Calculated properties

formula  space group  system  functional  remark  result  experiment
monoclinic NbO5Ta  No. 8  (010) surface plane, thickness t = 3.8 Å  GGA-PBEsol  -  electron affinity 3.98 eV  -
magnesium oxide  -  (001) surface plane, thickness t = 12.7 Å  r²SCAN  -  electron affinity 1.25 eV  MgO (Fm-3m): electron affinity = 0.85 eV
monoclinic ZrO2  P21/c  (010) surface, 10.5 Å film  GGA-PBE  -  ionization energy 3.65 eV  -
tetragonal Ge2LaPd2  No. 139  -  GGA-PBEsol  -  density of states within about 0.2 eV of the Fermi level 0.568 states/eV per atom  -
tetragonal Co6MoTa  No. 123  neutral molybdenum vacancy (V_Mo), supercell of 32 atoms  GGA-PBE  doubtful  net spin moment of the cell 15.61 μB  -
CdHgSSe  P3m1  (11-20) surface, 8.6 Å film  HSEsol  -  calculated band gap 1.93 eV  -
InGaO3  R3c  -  GGA-PBEsol  -  static dielectric constant 14.9  -
HfNbAl6  C2/m  (010) surface, 9.7 Å film  GGA-PBE  -  mean distance to the nearest neighbour 2.714 Å; distance between the film's outermost nuclei 7.941 Å; shortest distance between two atoms 2.643 Å  -